crystal & symmetry & system & functional & remark & result \\
\hline
orthorhombic BaO6PbTi2 & Imm2, no. 44 & ε_biax = -1.5% in the (001) plane & PET-MAD-S 1.6 (machine-learned potential) & - & strain energy E_s 5.891 meV/atom; average in-plane stress (tensile positive) -5.071 GPa \\
tetragonal ordered HgS0.5Te0.5 & P-4m2, no. 115 & ε_biax = +1% in the (001) plane & PBE & - & strain energy E_s 0.725 meV/atom; average in-plane stress (tensile positive) 0.378 GPa \\
SnMoS2Se2 & P-6m2 & +3% biaxial strain in the (0001) plane, other dimensions held & LDA & - & strain energy E_s 23.79 meV/atom; average in-plane stress (tensile positive) 6.045 GPa \\
cubic CoSiV & F-43m, no. 216 & ε_biax = +1% in the (001) plane & r2SCAN & - & strain energy E_s 3.101 meV/atom; average in-plane stress (tensile positive) 3.774 GPa \\
2H delafossite copper gallium oxide & - & ε_biax = +1.6% in the (0001) plane & PBE & - & strain energy E_s 4.202 meV/atom; average in-plane stress (tensile positive) 3.872 GPa \\
orthorhombic CoF4Na & Cmmm, no. 65 & ε_biax = -1% in the (001) plane & MACE-MPA-0 (machine-learned potential) & - & strain energy E_s 0.664 meV/atom; average in-plane stress (tensile positive) -0.775 GPa \\
orthorhombic ordered Hf0.5Ti0.5WO4 & Pmmm, no. 47 & ε_biax = -2.4% in the (010) plane & PET-OMat-S (machine-learned potential) & doubtful: it relaxed to a cell whose proportions differ from the given one's by over 8% & strain energy E_s 25.63 meV/atom; average in-plane stress (tensile positive) -14.96 GPa \\
orthorhombic ordered PtGe0.25Si0.75 & Pmc2_1, no. 26 & +2% [010] uniaxial strain & PET-OMAD-S (machine-learned potential) & - & strain energy E_s 3.064 meV/atom; uniaxial stress σ (positive in tension) 3.265 GPa \\
orthorhombic Al5As6Ga & Pmm2, no. 25 & ε_biax = +1.5% in the (001) plane & PET-OMat-S+D3(BJ) (machine-learned potential) & - & strain energy E_s 3.350 meV/atom; average in-plane stress (tensile positive) 1.546 GPa \\
ZrGa2-type Al2Ti & - & -2% [010] uniaxial strain & PET-OMAD-S (machine-learned potential) & - & strain energy E_s 2.884 meV/atom; uniaxial stress σ (positive in tension) -2.924 GPa \\
monoclinic CoNa2O4Ru & C2/m, no. 12 & +2.4% (100) biaxial strain, out-of-plane dimension fixed & PET-OMat-S (machine-learned potential) & - & strain energy E_s 9.140 meV/atom; average in-plane stress (tensile positive) 5.263 GPa \\
Ga3AlSbPAs2 & Pm & -0.75% biaxial strain in the (001) plane & GFN1-xTB (tight binding) & - & strain energy E_s 1.027 meV/atom; average in-plane stress (tensile positive) -0.908 GPa \\
orthorhombic BaO6PbZr2 & Pmm2, no. 25 & ε_biax = -1.5% in the (100) plane & PBEsol & - & strain energy E_s 6.553 meV/atom; average in-plane stress (tensile positive) -4.834 GPa \\
monoclinic Co5Pd3 & C2/m, no. 12 & -4.5% [010] uniaxial strain, lateral dimensions fixed & PBEsol & doubtful & strain energy E_s 34.93 meV/atom \\
rhombohedral ordered Ga0.2Al0.8As & R3m, no. 160 & ε_biax = +2.4% in the (0001) plane & PET-MAD-S 1.6 (machine-learned potential) & - & strain energy E_s 12.37 meV/atom; average in-plane stress (tensile positive) 3.458 GPa \\
orthorhombic Al2As2InSb & Imm2, no. 44 & +1.6% [010] uniaxial strain & PBEsol & - & strain energy E_s 1.733 meV/atom; uniaxial stress σ (positive in tension) 1.352 GPa \\